{"formula": "tetragonal Zr2MoGa2", "sg": "P4/mbm", "xc": "r²SCAN", "quadrupole coupling size (Mo) [MHz]": 5.27, "highest NQR line (Mo) [MHz]": 1.58, "field gradient Vzz (Ga) [×10²¹ V/m²]": -4.00, "field gradient's asymmetry (Ga)": 0.64, "quadrupole coupling size (Ga) [MHz]": 16.5, "highest NQR line (Ga) [MHz]": 8.81}
{"formula": "tetragonal CaMg2Ag3", "sg": "P4/mmm", "xc": "r²SCAN", "quadrupole coupling size (Mg) [MHz]": 1.05, "highest NQR line (Mg) [MHz]": 0.314}
{"formula": "monoclinic SrCa2IrO6", "sg": "P21/c", "xc": "r²SCAN", "quadrupole coupling size (Ca) [MHz]": 3.12, "highest NQR line (Ca) [MHz]": 0.603}
{"formula": "rhombohedral MgMnTe2", "sg": "R3m", "xc": "r²SCAN+rVV10", "quadrupole coupling size (Mn) [MHz]": 1.59, "highest NQR line (Mn) [MHz]": 0.476}
{"formula": "trigonal CsNaCeCl6", "sg": "P-31c", "xc": "r²SCAN+rVV10", "quadrupole coupling size (Cl) [MHz]": 7.44, "highest NQR line (Cl) [MHz]": 3.76}
{"formula": "Sm3CuGeS7", "sg": "P63", "xc": "r²SCAN", "quadrupole coupling size (Ge) [MHz]": 10.9, "highest NQR line (Ge) [MHz]": 1.82}
{"formula": "tetragonal Mn2Co2IrPtGa2", "sg": "P-4m2", "xc": "r²SCAN", "quadrupole coupling size (Ga) [MHz]": 6.43, "highest NQR line (Ga) [MHz]": 3.63}
{"formula": "orthorhombic MnAl2TeO8", "sg": "Cmmm", "xc": "r²SCAN+U", "quadrupole coupling size (Al) [MHz]": 7.09, "highest NQR line (Al) [MHz]": 2.04, "field gradient Vzz (Te) [×10²¹ V/m²]": 3.79, "field gradient's asymmetry (Te)": 0.75}